Calculated properties

## amorphous In-Ga-Zn oxide (In:Ga:Zn = 10:1:1), O atom (bonded to 3 In; 2.20 Å from the defect) at an O vacancy (charge +2; the missing O was bonded to 3 In and 1 Zn; nearest metals In at 2.0 Å, Zn at 2.2 Å, In at 2.2 Å, In at 2.9 Å and Zn at 3.1 Å)
r2SCAN results
remark: such values missed their lab check; a learned potential made the glass; includes a lasting rearrangement of the glass
electric quadrupole coupling constant C_Q of the O-17 nucleus: 5.56 MHz
asymmetry parameter η of the electric field gradient tensor: 0.42

## gas-phase reaction WH(CH3)5 + H2 → WH2(CH3)4 + CH4
PBE0-D3(BJ)//ωB97X-D3(BJ) results
remark: the same calculation in ωB97M-V missed its lab check on transition metals' reaction enthalpies
enthalpy of reaction at 298 K: -68.9 kJ mol⁻¹

## one B atom on free-standing monolayer h-BN with a six-atom pore (one ring) whose 6 edge atoms are each terminated by one H, transition-state structure for through-plane transport
HSE06-D3(BJ) on r2SCAN+rVV10 geometries results
remark: bonds of the sheet break open; changing places with one of the sheet's atoms may be far easier
magnetic moment from the integrated net spin density: 1 μB
theoretical E_gap(Γ) for a sheet supercell of 72 atoms: 2.29 eV

## bare WC(0001), ending in W, ordered monolayer of the thiol C12H26S (R-SH → RS* + ½ H2, R = dodecyl)
rev-vdW-DF2 results
remark: this kind of calculation missed its lab check
most stable coverage by energy per molecule (among 3.9, 4.55 and 5.47): 3.90 molecules/nm²

## gaseous TaF2Cl2, name: dichlorodifluorotantalum
G0W0@ωB97X-D3(BJ)//ωB97X-D3(BJ) results
remark: not checked against measurements
BE of occupied level 1 (levels counted from the highest, degeneracies grouped): 8.2 eV
BE of occupied level 2 (levels counted from the highest, degeneracies grouped): 12.6 eV
BE of occupied level 3 (levels counted from the highest, degeneracies grouped): 12.7 eV
BE of occupied level 4 (levels counted from the highest, degeneracies grouped): 12.8 eV
BE of occupied level 5 (levels counted from the highest, degeneracies grouped): 13.2 eV
BE of occupied level 6 (levels counted from the highest, degeneracies grouped): 13.7 eV

## O-vacancy defect in an a-In-Ge-O film composition of In:Ge = 5:1 (atomic), 6 sites averaged, 2 In and 1 Ge around the O site
HSE06 results
remark: a learned potential made the glass; not checked against measurements; the RPA puts such levels lower in energy; some of its traps are shallow in r2SCAN, and may ionise in a larger cell; leaves out sites that trap nothing; at some sites another trap is over 1 eV lower
trap depth E_c − E_t (2+/0): -0.25 eV
CTL (+2/0) depth from the CBM, including any downhill hop at each charge: -0.21 eV
(+2/0) level depth below E_C, both charge states fixed at one site: -0.24 eV

## hexagonal GaN, substitutional Nb impurity at the Ga site, charge +1, spin 1/2, about C1 symmetry, nucleus: Ga with 4 N at 1.93 to 1.96 Å, 3.28 Å from the atom with the most spin, the lower in isotropic coupling's size of 2 such
HSE06 results
nuclear quadrupole coupling constant (NQCC) of gallium-69: 10.4 MHz
η_Q: 0.61
Voronoi atomic spin population ρ: 0.009 electrons
s-orbital spin population in the atom's PAW sphere: 0.004 electrons
integrated p spin density inside the atomic PAW sphere: 0.005 electrons
N_d↑ − N_d↓ in the atom's PAW sphere: 0.001 electrons

## Nb2N (P-31m), substitutional Sc impurity at the Nb site
PBEsol on r2SCAN geometries results
remark: not checked against measurements
solution energy of Sc relative to bulk Sc and bulk Nb: -0.64 eV

## diamond cubic Si, Bi-F pair (Bi(Si)–F(i)), energetically preferred configuration in each charge state
HSE06 results
remark: the pair may not be bound
CTL (+2/0) referenced to the valence band edge, cell volume changed hydrostatically by -1.5%: 0.102 eV
CTL (+2/0) referenced to the valence band edge, cell volume changed hydrostatically by +1.5%: 0.160 eV
charge transition level ε(+2/0) relative to the VBM at +2% biaxial strain in the (001) plane, most favorable defect orientation: 0.019 eV
(+2/0) charge transition level above the VBM at -1% strain under uniaxial stress along [110], most favorable defect orientation: 0.067 eV
(+2/0) charge transition level above the VBM at +1% strain under uniaxial stress along [110], most favorable defect orientation: 0.125 eV

## clean Cu(111) surface, I atom (bonded to C, and to 3 Cu of the surface) of intact adsorbed CF3I, at a coverage of 1.14/nm²
r2SCAN ΔSCF on r2SCAN+rVV10 geometries results
remark: not checked against measurements
ΔBE(I 3d5/2) vs. I bonded to C in CF3I(g) (adsorbate-free surface work function Φ added): -2.59 eV
I 3d5/2 BE shift, initial-state part (adsorbate-free surface WF added, reference: I bonded to C in gas-phase CF3I): 1.12 eV
I 3d5/2 BE shift due to final-state effects, referenced to I bound to C in CF3I vapor (WF of the adsorbate-free surface added to the BE): -3.71 eV

## single sheet of AlS in the GaSe structure type on a polar single sheet of Ga2S3 in the α-In2Se3 structure type, 1×1 on 1×1 supercell, polar layer strained to match, its dipole pointing toward the GaSe-type AlS on its fourfold side
r2SCAN+rVV10 results
remark: not checked against measurements
conduction band offset (GaSe-type AlS's edge minus the polar layer's): -0.720 eV
conduction band edge of GaSe-type AlS relative to the vacuum below the polar layer: -5.681 eV

## MgO (Fm-3m), Re on Mg's site, net spin 2 μB at charge +3 and 3 μB at charge +2
DD-r2SCAN results
remark: such values missed their lab check
relaxation energy in charge state +3, from the equilibrium geometry of charge state +2: 1.26 eV
Huang–Rhys factor in charge state +3, starting from the geometry of charge state +2: 15
effective phonon energy ħΩ in charge state +3, along the +3/+2 configuration coordinate: 81 meV
relaxation energy in charge state +2, from the equilibrium geometry of charge state +3: 1.29 eV
Huang–Rhys factor in charge state +2, starting from the geometry of charge state +3: 16
effective phonon energy ħΩ in charge state +2, along the +3/+2 configuration coordinate: 78 meV

## rutile SnO2, substitutional Cr impurity at the Sn site, charge +1, spin 1/2, about D2h symmetry, nucleus: Cr with 6 O at 1.89 to 1.90 Å, part of the defect and with the most spin
PBEsol on HSE06 geometries results
remark: not checked against measurements; the ground state is unsure
C_Q(⁵³Cr): -27.6 MHz

## OH adsorbed on the Mo(110) surface precovered with 7.1 × 10^14 CO/cm², surface cell area 1.12 nm²
optB88-vdW//rev-vdW-DF2 results
remark: the same calculation in rev-vdW-DF2 missed its lab check on clean surfaces
formation energy relative to H2O(g) and H2(g): -1.54 eV
ΔE_ads relative to the clean surface (positive = weaker adsorption): -0.08 eV

## splitting of CH2OH* into CH2* and OH* on the silicon-terminated (021) face of ZrSi2 (c the shortest axis, b the longest)
harmonic transition-state theory on r2SCAN+rVV10//rev-vdW-DF2 results
remark: the same calculation in rev-vdW-DF2 missed its lab check on barriers
200 °C forward rate constant, log10(k/s⁻¹): 2.0
300 °C forward rate constant, log10(k/s⁻¹): 4.0
400 °C forward rate constant, log10(k/s⁻¹): 5.5
log10(k_rev/s⁻¹) at 300 °C, per site at unit coverages: -8.8

## reconstructed amorphous InGaZnO4 with OH, plus 5.2 HF per nm², recoil ejection of ZnF from the surface, kick away from the surface along its normal, on ZnF as a whole incl. bridging ligands, 3 Zn-O, 1 Zn-F and 1 F-Zn anchoring bonds, Zn 3.80 Å below the topmost atom, 1.16 nm² cell, 0 K
PBEsol on r2SCAN geometries results
remark: not checked against measurements; a learned potential made the glass
unrelaxed removal energy of neutral ZnF (all atoms fixed): 8.16 eV

## reaction H2O2(aq) + Si(OH)3(Si(GeH3)2(SiH3))(aq) → H2O(aq) + Si(OH)3(OSi(GeH3)2(SiH3))(aq), purely implicit solvation in pure water, undissociated molecules at 1 M
PBE0-D3(BJ)/SMD//B3LYP-D4 results
remark: checked against only a few measurements
change in Gibbs energy on reaction at 25 °C: -487.4 kJ mol⁻¹

## amorphous Ga-Zn oxide (Ga:Zn = 5:1), O atom (neighbours Ga at 1.85 Å (which has 4 O), Ga at 1.92 Å (5 O), Zn at 2.02 Å (4 O)), defect-free, quenched sample 8, 1 eV broadening, energy scale calibrated to ZnO's measured peak
r2SCAN with half a core hole results
remark: such values missed their lab check; a learned potential made the glass
E_onset (O K-edge, σ = 0.25 Mb): 532.78 eV
O K-edge absorption centroid position in the 528–548 eV window: 539.07 eV
position of the 1st of 3 absorption peaks at the O K edge: 534.9 eV
energy position of oxygen K-edge XANES peak 2 of 3: 538.5 eV
energy of the 3rd of 3 peaks in the O K-edge XAS spectrum: 540.6 eV

## α-cristobalite SiO2(101) with 4.9 single silanols per nm², band of the Ge-O stretch of OH bonded to Ge (mixed with the torsion of OH bonded to Ge; one mode per cell) at the reacting site after the step Ge-O-H* + HfCl4 → Ge-O-HfCl3* + HCl (earlier: GeCl4 binds at O-H and loses Cl as HCl, then H2O replaces the grafted group's Cl with OH, releasing HCl (three times)), 1.6 nm² cell
PBEsol results
remark: the product may have lower forms
avg. bond length (stretching bonds): 1.739 Å

## gas-phase oxidative addition NbCp(CO)3 + NH3 → NbH(NH2)Cp(CO)3
ωB97X-D3(BJ) results
ΔZPVE from reactants to products: -3.0 kJ mol⁻¹

## Mg-Si co-doped wurtzite Al0.67Sc0.33N with 2.08% Mg and 2.08% Si on the cation sites, fully relaxed, single Al30Sc16SiMgN48 SQS, single domain
LDA results
remark: not checked against measurements
stiffness coefficient C11: 308 GPa
stiffness coefficient C12: 157 GPa
stiffness coefficient C13: 140 GPa
stiffness coefficient C33: 186 GPa
stiffness coefficient C44: 100 GPa

## sphalerite-type CdTe, substitutional F impurity at the Te site, charge +1, atom: Te with 4 Cd at 2.76 to 2.87 Å, 5.4 Å from the defect
r2SCAN results
net Bader charge on Te in the ground state: -0.58 e
defect-induced change in the Bader charge on tellurium: 0.02 e

## clean TiN(100), intact adsorbed AlHMe2, at a coverage of 0.86/nm²
r2SCAN on r2SCAN+rVV10 geometries results
work function Φ of the adsorbate/substrate system: 2.95 eV

## a 5-atom Sb cluster on bare RuAl(110), lowest heaped or upright form
PBEsol results
shortest Sb-Sb bond length in the cluster: 2.97 Å
d_min to surface Ru: 2.58 Å
Σq_Bader over the cluster atoms: 0.29 e
cluster net spin magnetic moment from Hirshfeld analysis: 0.0 μB
cluster–substrate binding energy excluding the relaxation of the detached cluster (positive = bound): 13.09 eV

## amorphous In-Ga-O with In:Ga = 1:5, O atom (bonded to 1 In and 2 Ga at 1.85 to 2.04 Å), quenched, defect-free, sample ID 5
r2SCAN results
remark: such values missed their lab check; a learned potential made the glass
electric quadrupole coupling constant C_Q of the O-17 nucleus: 5.92 MHz
asymmetry parameter η of the electric field gradient tensor: 0.43

## gas-phase dissociation Pd(MeCp)(allyl) → Pd(allyl) + MeCp
B2GP-PLYP-D3(BJ)//ωB97X-D3(BJ) results
remark: not checked against measurements
ΔE_diss(0 K): 3.43 eV

## initially bare 4H-SiC(11-20), after adsorbing 0.9 S per nm², removal of one surface atom as Si(g), 1.07 nm² cell
HSE06//r2SCAN+rVV10 results
remark: not checked against measurements; an upper bound
ΔE_rem (minimum over sites found, any ligands supplied by the surface): 7.93 eV

## amorphous In-Zn-O with In:Zn = 1:3, O atom (bonded to 1 In and 2 Zn; 3.81 Å from the defect) at two interstitial H from a split H2 (charge 0; as one H on metal and a hydroxyl; the metals nearest to either H are Zn at 1.6 Å, Zn at 2.3 Å, Zn at 2.4 Å, Zn at 2.4 Å and Zn at 2.6 Å)
r2SCAN results
remark: not checked against measurements; a learned potential made the glass; with the core hole its sign may differ
O 1s XPS binding energy shift (initial-state approximation) referenced to the mean of all O sites in the defect-free film: -0.19 eV
change in the atom's initial-state O 1s binding energy on introducing the defect: 0.09 eV

## gas-phase ligand-exchange reaction Hf(N(CH3)2)4 + SiH2Cl2 → Hf(N(CH3)2)3Cl + SiH2ClN(CH3)2
PW6B95-D3(BJ)//ωB97X-D3(BJ) results
remark: not checked against measurements; a far lower saddle may exist
relative enthalpy ΔH of the singlet TS in step 2 of 2 at 298 K (separated reactants as zero): -52.8 kJ mol⁻¹

## an O vacancy near the interface of SiO2 on Si(001) (model 3), 5.7 Å into the amorphous SiO2 from interface 1, total charge 0, reaction: Si-Si + H2O → Si-OH + H-Si
r2SCAN + harmonic transition-state theory results
remark: one path at one site in one model; only H's modes are counted, with one too many at the saddle; no tunnelling; not checked against measurements
hydrogen-to-deuterium isotope effect on the forward reaction rate at 125 °C: 1.8
hydrogen-to-deuterium isotope effect on the forward reaction rate at 400 °C: 1.4
reverse H/D kinetic isotope effect at 125 °C: 0.9
reverse H/D kinetic isotope effect at 400 °C: 1.0

## pre-reactive complex for gas-phase ligand exchange between NbHF4 and BH3 to form NbH2F3 and BH2F, S = 0
ωB97M-V//ωB97X-D3(BJ) results
remark: not checked against measurements
relative enthalpy at 298 K (vs. separated reactants): -107.3 kJ mol⁻¹

## cubic Y2O3 (Ia-3), Co on Y's site, on the Y site with 6 O neighbours at a mean 2.28 Å, net spin 3 μB at charge +1 and 4 μB at charge 0, in a metastable form at charge +1
r2SCAN results
remark: the same atoms are lower as another defect
total mass-weighted distortion ΔQ (+1/0): 2.93 amu^½ Å
ΔR_max between charge states +1 and 0: 0.36 Å